Computed values

Q: What does PET-OMat-S (machine-learned potential) give for ZrRuCoGa in F-43m?
A: The enthalpy of formation is -0.50 eV per atom.

Q: What does RPA@r2SCAN give for CrZnO2 in R-3m, rhombohedral?
A: The enthalpy of formation is -1.62 eV per atom.

Task: estimate the vdW-DF-cx result for Ca2ScPt7P3 in I-4m2, tetragonal (remark: doubtful: it includes the strain energy of another functional's geometry).
Answer: enthalpy of formation -1.06 eV per atom

Task: estimate the OFR2 result for MgScRhPt in F-43m, cubic.
Answer: enthalpy of formation -0.94 eV per atom

As measured, Ni2Al3 (P-3m1) has a formation enthalpy of -67.5 kcal/mol (298 K).
Q: What does AM05 give for δ-Ni2Al3?
A: The enthalpy of formation is -0.59 eV per atom.

Q: What does PBEsol+D3(BJ) give for Cd6Hg2Se5Te3 in P3m1 (remark: doubtful: it includes the strain energy of another functional's geometry)?
A: The enthalpy of formation is -0.27 eV per atom.

Q: What does PET-OMat-S (machine-learned potential) give for Mn2Rh5Cu in I4/mmm, tetragonal (remark: not the ground state)?
A: The enthalpy of formation is -0.09 eV per atom.

Task: estimate the optPBE-vdW result for CaOF in C2/m, monoclinic.
Answer: enthalpy of formation -3.21 eV per atom

Q: What does HSE06 give for TaNbV2Se6 in R3, rhombohedral (remark: doubtful: it includes the strain energy of another functional's geometry)?
A: The enthalpy of formation is -0.95 eV per atom.

Q: What does optB88-vdW give for Au3CuIn2 in P3m1 (remark: doubtful: it includes the strain energy of another functional's geometry)?
A: The enthalpy of formation is 0.09 eV per atom.

Task: estimate the r²SCAN result for Co3AgSn3 in Cm, monoclinic (remark: doubtful: it includes the strain energy of another functional's geometry).
Answer: enthalpy of formation 0.22 eV per atom

Q: What does PBEsol give for Mg2CdSn3O6 in Cm, monoclinic?
A: The enthalpy of formation is -1.69 eV per atom.

Q: What does HSE06 give for TaV4Mo in Cmmm, orthorhombic?
A: The enthalpy of formation is -0.05 eV per atom.

Q: What does SevenNet-l3i5 (machine-learned potential) give for Ti3Pd3Ge2Si in Imm2, orthorhombic?
A: The enthalpy of formation is -0.62 eV per atom.

Task: estimate the PBEsol result for CaPt2As in I-42d, tetragonal.
Answer: enthalpy of formation -0.48 eV per atom

Task: estimate the PBEsol result for Ga2B3NAs4 in R3m, rhombohedral.
Answer: enthalpy of formation 0.28 eV per atom

Task: estimate the r2SCAN+rVV10 result for AgNiRhCl6 in P-31m, trigonal.
Answer: enthalpy of formation -0.87 eV per atom

Task: estimate the PBEsol result for GaB2NP2 in P3m1, trigonal.
Answer: enthalpy of formation -0.47 eV per atom

Task: estimate the HSE06 result for LiBaSrO6At in F-43m, cubic.
Answer: enthalpy of formation -1.76 eV per atom

Q: What does optB86b-vdW give for Ba4Se3 in R-3m, rhombohedral (remark: doubtful: it includes the strain energy of another functional's geometry)?
A: The enthalpy of formation is -1.78 eV per atom.

Task: estimate the BEEF-vdW result for TiW2TaC4 in P2/m.
Answer: enthalpy of formation -0.34 eV per atom

Q: What does PBEsol give for RbCrS2O8 in P-3, trigonal?
A: The enthalpy of formation is -1.76 eV per atom.

Q: What does WC give for Cd2MgSe2Te in P3m1, trigonal (remark: doubtful: it includes the strain energy of another functional's geometry)?
A: The enthalpy of formation is -0.61 eV per atom.

Q: What does SOGGA give for Fe7InN2 in P4/mmm, tetragonal?
A: The enthalpy of formation is -0.16 eV per atom.